When the reaction iPr-amd* → CH3CH(CH3)NC(CH3)NC(CH3)CH3* + H* on Al/Cu-terminated θ-CuAl2(101) (iPr-amd: N,N'-diisopropylacetamidinate) is calculated with harmonic transition-state theory on RPBE//rev-vdW-DF2 (remark: the barrier may be too low, as DFT didn't follow the whole path), the 200 °C forward rate constant, log10(k/s⁻¹) is -1.6, the 300 °C forward rate constant, log10(k/s⁻¹) is 0.9, the 400 °C forward rate constant, log10(k/s⁻¹) is 2.7 and the log10 k<sub>b</sub> (s⁻¹ per site, unit coverages) at 300 °C is 4.9. We ran HSE06 on a vacancy–C defect pair (V<sub>O</sub>–C<sub>O</sub>) in hafnium(IV) oxide [Pca2<sub>1</sub>] (charge +3, spin 1/2, on the O site with 3 Hf at a mean 2.10 Å and the O site with 4 Hf at a mean 2.18 Å, about C1 symmetry, nucleus: Hf with 6 O at 2.03 to 2.22 Å and 1 C at 2.32 Å, 2.32 Å from the atom with the most spin) (remark: the electron may be partly the host's own; the isotropic part lacks core polarization) and found that its A<sub>iso</sub>(¹⁷⁷Hf) is -11.9 MHz and its ¹⁷⁷Hf anisotropic hyperfine parameter b (A∥ = a + 2b) is 2.22 MHz. When a N–As defect pair (N<sub>i</sub>–As<sub>N</sub>) in wurtzite gallium mononitride [P6<sub>3</sub>mc] (total spin moment of 0 μB in the +3 charge state and 1 μB in the +2 charge state) is calculated with DD-r2SCAN (remark: it has rearranged away from the named sites; one charge is never the lowest (negative U); one vibration describes it poorly; from an extrapolated curve; such values missed their lab check), the S (q = +2, from the q = +3 geometry) is 110. When a Mo atom (bonded to 3 O at 2.18 to 2.40 Å and 7 Mo at 2.63 to 3.29 Å; 3.1 Å from the defect's centre; in the electrode's outer plane) at La on Mo's site (0.6 Å outside the electrode's outer plane) in a stack of amorphous Al2O3 between Mo(110) electrodes with 6.2 more O per nm² is calculated with r2SCAN ΔSCF (remark: atoms' shifts narrowly missed their lab check; one small model of the interface; the stack has a lower, rebuilt form), the Mo 3d5/2 XPS peak position in binding energy (E<sub>F</sub> = 0, calibrated to one measured peak) is 228.12 eV and the Mo 3d CLS vs. the average BE in the defect-free electrode interior is 0.05 eV.